First-principles data

When monoclinic Sn2ZnO3 (P21/m) is calculated with PBEsol+D3(BJ), the calculated maximum gap around the Fermi energy is 0.687 eV and the calculated ε(lowest unoccupied) − ε(highest occupied) is 0.687 eV.
When monoclinic InAl2N3 (Cm) is calculated with vdW-DF-cx, the calculated maximum gap around the Fermi energy is 1.930 eV and the calculated ε(lowest unoccupied) − ε(highest occupied) is 1.930 eV.